Calculated properties

r²SCAN gives RbGaBr6 (space group P1) a θ_D^el of 85.89 K. HSE06 predicts that TiMoGe2Si2 (space group F222) has a θ_D^el of 575.9 K. PBEsol gives Nb5Ir (space group C2/m) a θ_D^el of 354.4 K. r²SCAN predicts that calcium tetraborate (space group Cmcm) has a θ_D^el of 975.4 K. r²SCAN predicts that CoNiPt2 (space group P-6m2) has a θ_D^el of 324.4 K. GFN1-xTB (tight binding) gives ordered Cu2Cd0.5Hg0.5Br4 (space group Amm2) a θ_D^el of 129.5 K. HSE06 gives CrGa (space group P4/nmm) a θ_D^el of 488.3 K. r²SCAN predicts that Zr2PtNiSi2 (space group R3m) has a θ_D^el of 402.0 K. r²SCAN predicts that SrGeH6 (space group R-3m) has a θ_D^el of 411.9 K. r²SCAN gives Ir4In3Sn3 (space group P2/m) a θ_D^el of 261.9 K. r²SCAN predicts that Zr2TiGe6 (space group C222) has a θ_D^el of 457.1 K. GAM gives ordered AuAl0.5Ga0.5O2 (space group R-3m) a θ_D^el of 364.0 K. PBEsol gives MgLa2 (space group I4/mmm) a θ_D^el of 181.8 K. PET-OMat-S (machine-learned potential) gives LaAu (space group Pm-3m) a θ_D^el of 160.6 K. PBEsol predicts that KRb3I4 (space group Cmmm) has a θ_D^el of 114.2 K. r²SCAN gives Nb2MoNi (space group P4/mmm) a θ_D^el of 345.7 K. HSE06 predicts that ordered Cs0.5Rb0.5MgSb0.75As0.25 (space group I4mm) has a θ_D^el of 183.6 K. r²SCAN gives NbMoCr2C2 (space group Pm) a θ_D^el of 622.7 K. r²SCAN gives Sr4MgS5 (space group I4/mmm) a θ_D^el of 360.9 K. PBEsol gives MgHg2Be2Te5 (space group I-4m2) a θ_D^el of 186.2 K. r²SCAN predicts that ordered Sc3Zr0.5Ti0.5O (space group Cm) has a θ_D^el of 440.6 K. r²SCAN predicts that BeCdSe2 (space group I-42d) has a θ_D^el of 281.9 K. r²SCAN predicts that AgBGeS4 (space group I-4) has a θ_D^el of 305.0 K. r²SCAN gives TaVO4 (space group Pmc21) a θ_D^el of 403.1 K.